Computed values

formula  case  method  remark  result
amorphous SiO2 slab with 4.1 Si-bound CH3 groups per nm² of surface  etch step (*O)2Si(CH3)2 + H2O(g) → (*O)2Si(CH3)(OH) + CH4(g) (H2O replacing CH3), Si site, starting coordination 2 O (1.64, 1.65 Å) + 2 C (1.84, 1.85 Å), rupture of the 1.85 Å bond, lateral cell area 1.45 nm²  r2SCAN+rVV10  may include the release of crowding strain; one patch of a glass that a learned potential made; one site of one small amorphous model  E_HOMO − E_vac of the slab (after the step, any gaseous product desorbed) -7.73 eV; E_LUMO of the reacted slab (E_vac = 0, any gas product removed) -1.32 eV; outward dipole difference per cell, μ_final − μ_initial, between the surfaces after and before the step, with any gaseous product desorbed -0.16 e Å
otherwise Cl-covered Si(001)-2×1  reaction SnH4(g) → SnH3* + H* (dissociative adsorption) at the two atoms of one dimer (bare Si and bare Si), 2.36 nm² cell  r2SCAN+rVV10  its k-points omit Γ, so the gap may be too wide  pre-reaction HOMO level of the slab relative to E_vac -6.06 eV; lowest unoccupied eigenvalue of the slab prior to the step (E_vac = 0) -4.90 eV